zinc-blende GaAs [F-43m], Si substituting for As, 25% Si / PW91 / computed largest spacing between adjacent energy levels near the Fermi level 0.652 eV / computed HOMO-LUMO energy gap ΔE<sub>HL</sub> 0.000 eV; vs experiment: undoped GaAs (zincblende, F-43m): band gap = 1.43 eV
ZrTiN [Pmn21] / PET-OMat-S (machine-learned potential) (remark: without LO-TO splitting) / highest phonon wavenumber at q = 0 (without LO–TO splitting) 537 cm⁻¹
K3Sb [P63/mmc], (0001) surface, 5.3 Å film / GGA-PBEsol / computed direct band gap 0.626 eV; vs experiment: K3Sb (hexagonal, P63/mmc): band gap = 1.1 eV (n-type photocathode)
Al<sub>3</sub>As<sub>2</sub>Sb [I-4m2, tetragonal] / GGA-PBEsol / density 3.912 g/cc / ⟨d<sub>NN</sub>⟩ 2.509 Å / average nearest-neighbor distance around Al (CN = 4) 2.532 Å
Al<sub>3</sub>Cu<sub>2</sub> [P-3m1, trigonal], (0001) surface, 15.0 Å thick / PW91 / computed band-gap energy 0.00 eV
Zr<sub>2</sub>GeSiO<sub>8</sub> [Cmm2, orthorhombic] / GGA-PBE / a-axis lattice constant 6.506 Å / lattice parameter b 6.554 Å / lattice parameter c 6.128 Å
tetragonal magnesium fluoride, (110) surface, 6.5 Å thick / PET-OMat-S (machine-learned potential) / surface energy per unit area 0.59 J/m2
Cr3Si-type RhNb<sub>3</sub>, neutral Rh monovacancy, 32 atoms per supercell / GGA-PBE / electronic density of states near the Fermi level (within about 0.4 eV) 1.004 states/eV per atom
tetragonal γ-lithium metaaluminate, (001) surface, 4.7 Å thick / PBE+D3(BJ) (remark: doubtful: it includes the strain energy of another functional's geometry) / surface energy per unit area 1.84 J/m2
ZrHfS<sub>4</sub> [P-3m1, trigonal], neutral S self-interstitial, 36-atom cell, chemical potentials of the pure elements / PBE+D3(BJ) / ΔE<sub>f</sub> 1.17 eV
In<sub>4</sub>Br<sub>3</sub>Cl [Cm, monoclinic] / HSE06@PBE / computed band-gap energy 1.53 eV
Nb<sub>4</sub>GaSe<sub>8</sub> [F-43m, cubic], neutral Ga antisite on the Nb site, 26 atoms per supercell / GFN1-xTB (tight binding) / electronic density of states near the Fermi level (within about 0.4 eV) 0.809 states/eV per atom